DFT results

| compound | space group | system | method | remark | result |
|---|---|---|---|---|---|
| tausonite (strontium titanium trioxide) | - | [001]–[110] shear strain: +4.5% | GGA-PBEsol | doubtful: two programs disagree under PBEsol | reciprocal of the direction-averaged inverse hole effective mass 1.138 m_e |
| Mn6FeGaN2 | Fm-3m | - | vdW-DF-cx | - | net spin moment 0.0 μ_B/atom |